Simulation summary

According to MS-B86bl, Cu₃VO₃Te (R3m, no. 160) has a formation enthalpy of -0.78 eV per atom. At the r²SCAN level, TaPt intermetallic (R-3m, no. 166) shows a theoretical density of 19.04 g/cm3, an average nearest-neighbor distance of 2.851 angstrom, a lattice parameter a of 2.851 angstrom, a unit-cell edge length c of 13.98 angstrom and a shortest Pt nearest-neighbor distance of 2.851 angstrom. According to r²SCAN, AgCuAl2O4 (P-6m2) (+1% biaxial strain in the (0001) plane, other dimensions held) has an E(ε) − E(0) of 2.334 meV/atom and an average in-plane stress (σ_xx + σ_yy)/2 (tensile > 0) of 3.901 GPa. In experiments on ZnO (phase not stated), the band gap is 3.37 eV (direct, bulk, approximate). According to r²SCAN+rVV10, the zinc oxide ZnO (R3m, no. 160) has a calculated electronic band gap of 1.13 eV. According to GGA-PBEsol, Y₃NiAg₂ intermetallic (P4/mmm, no. 123) has a lattice parameter a of 3.470 angstrom, a unit-cell edge length c of 10.69 angstrom, a theoretical density of 6.977 g/cm3 and an average nearest-neighbor distance of 3.004 angstrom. According to DFT-LDA, the cesium magnesium lead telluride Cs₂MgPbTe₄ (I-42m, no. 121) has a calculated minimum direct energy gap of 0.623 eV. According to GGA-PBEsol, SrZrO2Te (P4mm) has a bulk modulus B_0 of 88 GPa. At the r²SCAN level, Sc₂IrAg intermetallic (P4/mmm, no. 123) shows a frequency of the lowest Γ-point optical mode (negative values denote imaginary frequencies) of 54.09 cm⁻¹.